ωB97X-D3(BJ) predicts that the metathesis reaction InHCl2 + AlH3 → InH2Cl + AlH2Cl in the gas phase has a distance between the In and Cl atoms of the reacting bond in the first reactant of 2.30 Å, a MBO(In–Cl) for the reacting bond in the first reactant of 1.02, a Hirshfeld charge of In in the first reactant of 0.62 e, a reacting Al-H bond distance in reactant 2 of 1.59 Å, a MBO of the reacting Al–H bond in reactant 2 of 0.95 and a Hirshfeld charge of the aluminum atom in the second reactant of 0.49 e. r2SCAN gives polar orthorhombic (Pca21) ZrO2 with Be on 3.12% of the cation sites and compensating vacancies on 1.56% of the O sites ((001) film at -2% biaxial strain, one quasi-random Zr31BeO63 cell, uniform polarization reversal with oxygen crossing the cation planes, through Pbcm) (remark: not checked against measurements) an activation barrier for ferroelectric switching of 132.9 meV per formula unit, an energy of the switched state referenced to the as-built state, dopants staying on the same sites of 12.6 meV per formula unit and a Ps along c (ΔP/2) of 69.9 μC cm⁻². ωB97M-V/C-PCM//B3LYP-D4 gives the aqueous cleavage of the Zn-O bond of Zn(OH)(H2O)2-OZn(OH)(H2O)2 (a cluster model of an oxide of In, Ga, Zn or Sn, such as IGZO or ITO) by HF with H3O⁺ (with 3 extra waters treated explicitly, 1 mol L⁻¹ preassembled etchant, metal first coordinates the incoming group) (remark: this method missed its lab check; includes the metal's uptake of water; the metal may hold too few waters; forms with a further bridge, which can be much lower, were left out) a Gibbs energy change ΔG for forming the prereaction complex from the separated reactants at 25 °C of -133.8 kJ/mol, a free energy of the Zn–F bond-forming transition state TS1 relative to the isolated reactants at 25 °C of -117.1 kJ/mol, a relative free energy of the pre-cleavage intermediate carrying a new non-aqua ligand on the metal (25 °C, sum of isolated reactants set to zero) of -137.8 kJ/mol, a free energy of the second transition state (Zn–O bond breaking) relative to the isolated reactants at 25 °C of -103.1 kJ/mol and a product-complex free energy at 25 °C, referenced to the free reactants of -122.8 kJ/mol. transition-state theory on HSE06//r2SCAN+rVV10 predicts that a single Au adatom on monolayer WS2 (remark: the same calculation in r2SCAN+rVV10 missed its lab check on barriers; the prefactor is assumed, and may be tenfold off; only a scale, as the barrier is under 3 kT) has a jump rate per path along the easiest diffusion direction at 100 °C of 5.9e+11 s⁻¹, a jump rate per path along the easiest diffusion direction at 250 °C of 1.7e+12 s⁻¹ and a jump rate per path along the easiest diffusion direction at 400 °C of 3.4e+12 s⁻¹.